First-principles data

CoNi3Ge2Si2 in Pm, +1.5% biaxial strain in the (001) plane by PBE => density of states N(E) averaged over approximately E_F ± 0.2 eV 0.296 states/eV per atom
intermetallic NiMn in #166 by PBEsol (remark: doubtful) => density of states N(E) averaged over approximately E_F ± 0.2 eV 1.649 states/eV per atom, average Fermi velocity 2.781 10⁵ m/s
hafnium selenide HfSe2 in #225 by PBEsol => density of states N(E) averaged over approximately E_F ± 0.2 eV 0.278 states/eV per atom, average Fermi velocity 5.736 10⁵ m/s
strontium lead niobium oxide Sr2PbNbO6 in #123 by PBEsol => density of states N(E) averaged over approximately E_F ± 0.2 eV 0.085 states/eV per atom
CoPdNi in P3m1 by PBEsol => density of states N(E) averaged over approximately E_F ± 0.2 eV 1.271 states/eV per atom, average Fermi velocity 2.906 10⁵ m/s, near-E_F spin polarization -73.12 %, largest local spin magnetic moment μ_spin 1.840 μ_B
LaI2, sheet, +3.2% biaxial strain in its plane by PBE+D3 => density of states N(E) averaged over approximately E_F ± 0.2 eV 0.479 states/eV per atom, energy difference ΔE with respect to the unstrained lattice 20.32 meV atom⁻¹, mean normal membrane stress (tension positive) 1.879 N/m
B2NP in #164, at 1 GPa by GFN1-xTB (tight binding) => density of states N(E) averaged over approximately E_F ± 0.2 eV 0.136 states/eV per atom
titanium selenide TiSe2, ultrathin sheet by PBE => density of states N(E) averaged over approximately E_F ± 0.2 eV 0.273 states/eV per atom, average in-plane Young's modulus of the sheet 57.93 N/m
intermetallic Hf3W3Ga2 in #155 by AM05 => density of states N(E) averaged over approximately E_F ± 0.2 eV 1.048 states/eV per atom
intermetallic GaAl2 in #15, at 12 GPa by RPBE => density of states N(E) averaged over approximately E_F ± 0.2 eV 0.354 states/eV per atom
intermetallic TaWCu6 in #123 by r²SCAN => density of states N(E) averaged over approximately E_F ± 0.2 eV 0.524 states/eV per atom
WC-type MoP by AM05 => density of states N(E) averaged over approximately E_F ± 0.2 eV 0.376 states/eV per atom, average Fermi velocity 6.427 10⁵ m/s
nickel silicide NiSi in #59, +0.75% biaxial strain in the (001) plane by PBEsol => density of states N(E) averaged over approximately E_F ± 0.2 eV 0.293 states/eV per atom, average Fermi velocity 5.713 10⁵ m/s
In3AlP2Bi2 in #160, on the lattice of In3AlP2Sb2 by SCAN => density of states N(E) averaged over approximately E_F ± 0.2 eV 0.129 states/eV per atom
nickel cobalt sulfide NiCoS2 in #164 by RPBE => density of states N(E) averaged over approximately E_F ± 0.2 eV 0.848 states/eV per atom, average Fermi velocity 3.073 10⁵ m/s
bismuth arsenide Bi7As3 in #8, -3% biaxial strain in the (010) plane by LDA (remark: doubtful) => density of states N(E) averaged over approximately E_F ± 0.2 eV 0.164 states/eV per atom